gaseous ZnF(OH), name: fluoro(hydroxo)zinc by PBE0-D3(BJ)//ωB97X-D3(BJ) (remark: not checked against measurements) -> vertical ionization energy 11.48 eV, adiabatic ionization energy 11.28 eV, vertical electron affinity 0.19 eV, adiabatic electron affinity 0.56 eV, anion vertical detachment energy 1.94 eV
gaseous AlEtCl2, name: dichloro(ethyl)aluminium by ωB97M-V//ωB97X-D3(BJ) -> vertical ionization energy 10.54 eV, adiabatic ionization energy 9.53 eV
gaseous HfCp2Cl2, name: dichlorobis(cyclopentadienyl)hafnium by PBE0-D3(BJ)//ωB97X-D3(BJ) (remark: not checked against measurements) -> vertical ionization energy 8.39 eV, adiabatic ionization energy 8.16 eV, vertical electron affinity 0.19 eV, adiabatic electron affinity 0.61 eV, anion vertical detachment energy 0.94 eV
gaseous SnMe3(SiCl3), name: trimethyl(trichlorosilyl)tin by r²SCAN-D4//ωB97X-D3(BJ) (remark: not checked against measurements) -> vertical ionization energy 9.01 eV, adiabatic ionization energy 8.32 eV, adiabatic electron affinity 0.69 eV, anion vertical detachment energy 1.95 eV
gaseous TaF5(SMe2), name: (dimethyl sulfide)pentafluorotantalum by B2GP-PLYP-D3(BJ)//ωB97X-D3(BJ) (remark: not checked against measurements) -> vertical ionization energy 10.59 eV, adiabatic ionization energy (the cation is in loosely held pieces) 9.26 eV, adiabatic electron affinity 0.59 eV, anion vertical detachment energy 1.31 eV
gaseous AsH2(OMe), name: methoxyarsine by CCSD(T)//ωB97X-D3(BJ) (remark: not checked against measurements) -> vertical ionization energy 10.28 eV, adiabatic ionization energy 9.20 eV
gaseous ZrI2, name: zirconium diiodide by B2GP-PLYP-D3(BJ)//ωB97X-D3(BJ) -> vertical ionization energy 7.27 eV
gaseous Ni(PF3), name: (trifluorophosphine)nickel by CCSD(T)//ωB97X-D3(BJ) (remark: not checked against measurements; a large triples correction) -> vertical ionization energy 8.19 eV, adiabatic ionization energy 7.63 eV
gaseous ZnEt(SH), name: ethyl(sulfanyl)zinc by CCSD(T)//ωB97X-D3(BJ) (remark: not checked against measurements) -> vertical ionization energy 9.43 eV, adiabatic ionization energy 9.12 eV, adiabatic electron affinity 0.06 eV, anion vertical detachment energy 0.96 eV
gaseous SeBr, name: selenium monobromide by CCSD(T)//ωB97X-D3(BJ) (remark: not checked against measurements) -> vertical ionization energy 9.15 eV, adiabatic ionization energy 9.12 eV, vertical electron affinity 2.33 eV, adiabatic electron affinity 2.46 eV, anion vertical detachment energy 2.51 eV
gaseous Si(OMe)3(OCH2CF3), name: trimethoxy(2,2,2-trifluoroethoxy)silane by ωB97M-V//ωB97X-D3(BJ) (remark: not checked against measurements) -> vertical ionization energy 10.69 eV, adiabatic ionization energy 9.75 eV
gaseous Ir(C2H4)2, name: bis(ethylene)iridium by r²SCAN-D4//ωB97X-D3(BJ) (remark: not checked against measurements) -> vertical ionization energy 7.47 eV, adiabatic electron affinity 0.82 eV, anion vertical detachment energy 1.28 eV